DFT results

crystal, case, method, remark, mean Br-Si ICOHP for added Br bonded to 1 Si [eV], "ICOBI bond index of the Br–Si bonds, averaged over added Br with Si coordination number 1"
"initially bare Si0.5Ge0.5(100), with buckled dimers (p(2×2)), after adsorbing 9.8 Br per nm²", simulation cell with a 1.23 nm² cross-section parallel to the surface, r2SCAN+rVV10, "a rebuilt layer, which a real surface needn't reach; from a provisional projection; one random arrangement of the alloy", -6.40, 0.92
"initially bare Si(100), with buckled dimers (p(2×2)), after adsorbing 0.8 HBr per nm²", 1.18 nm² cell, r2SCAN+rVV10, from a provisional projection, -6.18, 0.90